First-principles data

We ran HSE06 on Rh substituting for In in zinc-blende InSb (F-43m) (1 in 16) (remark: doubtful: a hybrid seldom loses a moment, so this one has probably kept a false state from its start) and found that its total magnetic moment per cell is 0.000 μ_B and its max. atomic spin moment m_s is 0.000 μ_B.
When the point defect Cu_Mo (site 2 of 2) in β′-MoO3 (P21/c) (1 in every 8 substituted) is calculated with r2SCAN, the total magnetic moment per cell is 5 μ_B and the max. atomic spin moment m_s is 1.146 μ_B.
We ran LDA on the neutral point defect V_Sn (site 2 of 2) in ZrTiSn2Se8 (P3m1) (cell size N_atoms = 48) (remark: doubtful: the moment doesn't fit the electron count, so bands are partly filled on this k-mesh) and found that its total magnetic moment per cell is 1.706 μ_B and its max. atomic spin moment m_s is 0.141 μ_B.
When the point defect Se_Br (site 1 of 2) in ordered LiBr0.5I0.5 (Cm) (1 in every 12 substituted) is calculated with TASK, the total magnetic moment per cell is 1 μ_B and the max. atomic spin moment m_s is 0.379 μ_B.
We ran PBEsol on the neutral point defect V_Mo (site 1 of 2) in TaMo2ReSe8 (Pmm2) (cell size N_atoms = 24) (remark: doubtful) and found that its total magnetic moment per cell is 0.000 μ_B.
When the neutral point defect V_As in Al6P4AsSb (Pm) (cell size N_atoms = 48) is calculated with r2SCAN+rVV10, the total magnetic moment per cell is 1 μ_B and the max. atomic spin moment m_s is 0.192 μ_B.
When the neutral point defect Ir_Zn in ZnIrF6 (R-3) (cell size N_atoms = 32) is calculated with r2SCAN, the total magnetic moment per cell is 2.998 μ_B and the max. atomic spin moment m_s is 0.580 μ_B.
When the point defect Mo_Mg in antifluorite Mg2Si (1 in every 16 substituted) is calculated with WC (remark: doubtful), the total magnetic moment per cell is 1.926 μ_B and the max. atomic spin moment m_s is 0.779 μ_B.
When the point defect Ge_Te in NiAs-type MgTe (P63/mmc) (2.78% Ge-doped) is calculated with r2SCAN, the total magnetic moment per cell is 2 μ_B.
We ran PBEsol on the neutral point defect V_Sb in CdSb2O6 (P-31m) (cell size N_atoms = 27) and found that its total magnetic moment per cell is 5.001 μ_B and its max. atomic spin moment m_s is 0.594 μ_B.
When the point defect Pb_Ag (5-fold site) in Ag2Cr2O7 (P-1) (1 in every 8 substituted) is calculated with WC, the total magnetic moment per cell is 1 μ_B and the max. atomic spin moment m_s is 0.655 μ_B.
We ran GAM on Pt substituting for Nb in ferroelectric LiNbO3 (R3c) (1 in 8) and found that its total magnetic moment per cell is 1 μ_B and its max. atomic spin moment m_s is 0.309 μ_B.
When the point defect Cu_Co (next to 4 Al and 4 Ga) in ordered CoGa0.75Al0.25 (P4/mmm) (1 in every 16 substituted) is calculated with PBEsol (remark: doubtful), the total magnetic moment per cell is 1.566 μ_B.
We ran r2SCAN on a neutral Si-on-Te antisite in a sheet of YSiTe3 (40-atom cell) and found that its total magnetic moment per cell is 2 μ_B and its max. atomic spin moment m_s is 0.564 μ_B.
When the point defect Hf_Ta in NaBa3TaO6 (R-3c) (1 in every 4 substituted) is calculated with r2SCAN, the total magnetic moment per cell is 1 μ_B and the max. atomic spin moment m_s is 0.097 μ_B.
When the neutral point defect V_Ga (site 2 of 5) in Ga5AlAsSb5 (P3m1) (cell size N_atoms = 36) is calculated with r2SCAN (remark: doubtful), the total magnetic moment per cell is 0.373 μ_B and the max. atomic spin moment m_s is 0.047 μ_B.